First-principles data

[transition-state theory on ωB97M(2)//ωB97M-V] gas-phase reaction Y(iPr-fmd)3 + H2O → Y(OH)(iPr-fmd)2 + HiPr-fmd, iPr-fmd: N,N'-diisopropylformamidinato (remark: not checked against measurements; the saddle lies below the separated products; the reactants first form a complex; the barrier from the reactants' complex may be much higher): log10 of the effective first-order rate constant in s⁻¹ for 100 Pa of coreactant at 200 °C = 6.4, log10 of the effective first-order rate constant in s⁻¹ for 100 Pa of coreactant at 300 °C = 5.8, log10 of the effective first-order rate constant in s⁻¹ for 100 Pa of coreactant at 400 °C = 5.4
[transition-state theory on ωB97M(2)//PBE0-D3(BJ)] gas-phase reaction Nb(NEt2)5 + NH3 → Nb(NH2)(NEt2)4 + HNEt2 (remark: not checked against measurements; the barrier from the reactants' complex may be much higher): log10 of the effective first-order rate constant in s⁻¹ for 100 Pa of coreactant at 200 °C = -3.3, log10 of the effective first-order rate constant in s⁻¹ for 100 Pa of coreactant at 300 °C = -2.4, log10 of the effective first-order rate constant in s⁻¹ for 100 Pa of coreactant at 400 °C = -1.7
[transition-state theory on ωB97M(2)//PBE0-D3(BJ)] gas-phase reaction Sn(OiPr)4 + HF → SnF(OiPr)3 + iPrOH (remark: not checked against measurements; the saddle lies below the separated products; the reactants first form a complex; the barrier from the reactants' complex may be much higher): log10 of the effective first-order rate constant in s⁻¹ for 100 Pa of coreactant at 200 °C = 6.0, log10 of the effective first-order rate constant in s⁻¹ for 100 Pa of coreactant at 300 °C = 5.5, log10 of the effective first-order rate constant in s⁻¹ for 100 Pa of coreactant at 400 °C = 5.1
[transition-state theory on PBE0-D3(BJ)] gas-phase reaction TiI4 + H2S → TiI3(SH) + HI (remark: not checked against measurements; the barrier from the reactants' complex may be much higher): log10 of the effective first-order rate constant in s⁻¹ for 100 Pa of coreactant at 200 °C = -4.1, log10 of the effective first-order rate constant in s⁻¹ for 100 Pa of coreactant at 300 °C = -2.8, log10 of the effective first-order rate constant in s⁻¹ for 100 Pa of coreactant at 400 °C = -1.8
[transition-state theory on ωB97M-V//PBE0-D3(BJ)] gas-phase reaction GeMe4 + NH3 → GeMe3(NH2) + CH4 (remark: not checked against measurements; the barrier from the reactants' complex may be much higher): log10 of the effective first-order rate constant in s⁻¹ for 100 Pa of coreactant at 200 °C = -22.2, log10 of the effective first-order rate constant in s⁻¹ for 100 Pa of coreactant at 300 °C = -17.7, log10 of the effective first-order rate constant in s⁻¹ for 100 Pa of coreactant at 400 °C = -14.6
[transition-state theory on ωB97M(2)//PBE0-D3(BJ)] the gas-phase reaction AlMe2Cl + NH3 → AlMeCl(NH2) + CH4 (remark: not checked against measurements; the barrier from the reactants' complex may be much higher): log10 of the effective first-order rate constant in s⁻¹ for 100 Pa of coreactant at 200 °C = -0.4, log10 of the effective first-order rate constant in s⁻¹ for 100 Pa of coreactant at 300 °C = 0.1, log10 of the effective first-order rate constant in s⁻¹ for 100 Pa of coreactant at 400 °C = 0.5
[transition-state theory on r²SCAN-D4//PBE0-D3(BJ)] gas-phase reaction Ti(OiPr)4 + HF → TiF(OiPr)3 + iPrOH (remark: not checked against measurements; the reactants first form a complex; the barrier from the reactants' complex may be much higher): log10 of the effective first-order rate constant in s⁻¹ for 100 Pa of coreactant at 200 °C = 6.0, log10 of the effective first-order rate constant in s⁻¹ for 100 Pa of coreactant at 300 °C = 5.3, log10 of the effective first-order rate constant in s⁻¹ for 100 Pa of coreactant at 400 °C = 4.9
[transition-state theory on ωB97M(2)//PBE0-D3(BJ)] gas-phase reaction TiI4 + SiH4 → TiHI3 + SiH3I (remark: not checked against measurements; the saddle lies below the separated products): log10 of the effective first-order rate constant in s⁻¹ for 100 Pa of coreactant at 200 °C = -10.6, log10 of the effective first-order rate constant in s⁻¹ for 100 Pa of coreactant at 300 °C = -8.2, log10 of the effective first-order rate constant in s⁻¹ for 100 Pa of coreactant at 400 °C = -6.6